DFT-r2SCAN gives HoCr4Al8 [I4/mmm] an average volume per atom of 16.1 Å^3/atom.
DFT-r2SCAN predicts that La2Ni4GeP3 [P4mm] has an average volume per atom of 15.9 Å^3/atom.
DFT-r2SCAN predicts that Li7Cd2 [P-3m1] has an average volume per atom of 18.5 Å^3/atom.
r2SCAN+rVV10 gives ZnBe3Se4 [I-42m] an average volume per atom of 18.4 Å^3/atom.